DFT results

interstitial O near the interface of amorphous HfO2 on amorphous In2O3, 6.8 Å into the amorphous In2O3 from interface 1, bonded to 1 In + 2 O at charge +2, bonded to 4 In at charge -2 | HISS (remark: one site in one model; a metastable level in HSE06; the glass itself may hold the carrier; the defect moves or rebonds away from this site; its depth differs with its charge; the same calculation in HSE06 missed its lab check) | thermodynamic transition level ε(+2/+1) relative to the valence band maximum of amorphous In2O3 2.26 eV